formula, space group, functional, K0 [GPa]
Ba3Al2N4, Pnna, r²SCAN, 84
Y3Ni6Ge2, Im-3m, r²SCAN, 122
Hf4NbC5, R-3m, r²SCAN, 259
BaSrSiO4, P21/m, r²SCAN+rVV10, 55
CuC6H10O4N2·2H2O, P21, r²SCAN+rVV10, 21
Dy3Fe6Ge5, Immm, r²SCAN, 105
Mn2Ni5Ge, P4/mmm, r²SCAN, 176
CsCl-type DyMg, -, r²SCAN, 42
Bi2ClF5, Immm, r²SCAN+rVV10, 77
BaYF5, C2/c, r²SCAN, 78
MgSc2O4, Fd-3m, r²SCAN, 156
MgBeSi2Sb4, I-4, r²SCAN, 54
ScTi2Al5, I4/mmm, r²SCAN, 105
MnInO3, P63/mmc, r²SCAN, 193
Sc2Ni2Pb, Cmmm, r²SCAN, 93
Mg2CdO3, P-3m1, r²SCAN, 158